Computed values

| Crystal | Symmetry | System | Method | Remark | Result |
|---|---|---|---|---|---|
| CO(ads) on Ti5Si3(0001), mixed Si–Ti termination | - | supercell area of 1.44 nm² | rev-vdW-DF2 | not checked against measurements; the program warned about an electronic state | E_ads per adsorbate at 0.7 nm⁻² (average, negative = bound) -2.62 eV |
| Zr2Si | I4/mcm | randomly placed Si atoms on Zr sites, 6.2 per 100 lattice sites, or 9% of the Zr sites | DFT (PBEsol) | - | root mean square deviation (RMSD) of atomic positions from the lattice sites 0.11 angstrom; greatest principal strain in any simulation cell with respect to the perfect crystal of equal volume, uncertain by ≤2 points 1.2 % |
| RhAl | Pm-3m | Cd migration by the vacancy mechanism, on Rh's site, paired with a vacancy of Rh | r2SCAN meta-GGA | - | net Bader charge of the Cd atom in the transition state -0.61 e; magnetic moment of Cd at the transition state 0 Bohr magnetons; V_rel (saddle point) 10.9 Å³; nearest cadmium-aluminum distance at the transition state 2.67 angstrom; nearest cadmium-rhodium distance at the transition state 2.90 angstrom |
| Ti:Hf0.75Zr0.25O2 in the non-polar Pbcn phase, 3.12% Ti on cation sites | - | zero external stress, random alloy modelled by one Hf23Zr8TiO64 SQS | DFT (PBEsol) | not checked against measurements | shortest axis of the pseudocubic unit cell 4.915 angstrom; middle pseudocubic lattice parameter 5.189 angstrom; longest pseudocubic lattice constant 5.698 angstrom |
| Nb on W's site beside C on S's site in free-standing monolayer 2H-WS2 | - | - | rev-vdW-DF2 | not checked against measurements | formation energy when neutral (from bcc Nb, graphite, bcc W and α-S) 3.23 eV |
| 2H-stacked WS2 (P63/mmc) in which technetium substitutes for 4.17% of the tungsten atoms (impurity density 7.7×10²⁰ cm⁻³) | - | bulk van der Waals crystal, ordered neutral dopants, lattice fixed at undoped-host r2SCAN+rVV10 values, mm2 (C2v) site, without spin-orbit coupling | r2SCAN on r2SCAN+rVV10 geometries | not checked against measurements; another form is close in energy, and other methods may prefer it | theoretical gap between occupied and unoccupied bands of the doped supercell at the sampled k-points 0.180 eV |
| the aqueous cleavage of the Ge-H bond of GeH(SiH3)2-H (a cluster model of SiGe) by HF2⁻ with NH4⁺ | - | 3 further explicit waters, etchant at 1 mol/L, its parts already together, direct path with no adduct | LC-ωPBE-D3(BJ)/SMD//B3LYP-D4 | this method missed its lab check; the change with temperature is unreliable; ωB97M-V's barriers for Ge and SiGe are far above those from measured etch rates | log10 of the pseudo-first-order Eyring rate constant per bond in s⁻¹ at 80 °C and 1 mol/L preassociated etchant -9.0 |
| reaction of the H2F3⁻ anion with Si(OSiH3)(OH)2–OH (model compound for SiO2) that cleaves the Si–O linkage in water | - | 3 additional explicit water molecules, 1 M etchant, associative pathway, not the lowest path found | LC-ωPBE-D3(BJ)/SMD//B3LYP-D4 | this method missed its lab check | free energy of activation ΔG_act (25 °C, max. rise from reactants or any prior minimum) 52.9 kJ mol⁻¹ |